free-standing (-111) slab of monoclinic (P21/c) ZrO2 with 6 cation layers, Zr-site Lu doping in the second metal layer, 2 Lu and 1 vacant O site per 44 Å² of film, uncapped | r2SCAN+rVV10 (remark: this method missed its lab check; includes a move of the O vacancy to the surface) | E_seg of Lu from mid-film, negative = favorable: -0.569 eV per Lu
a free-standing (110) film of 6 cation layers cut from rutile (P42/mnm) TiO2, 2×1 cell, bare, doped with 2 Lu for Ti and 1 O vacancy per 38 Å² cell, dopants in the outermost cation layer | r2SCAN on r2SCAN+rVV10 geometries (remark: the same calculation in r2SCAN+rVV10 missed its lab check) | E_seg of Lu from mid-film, negative = favorable: -0.627 eV per Lu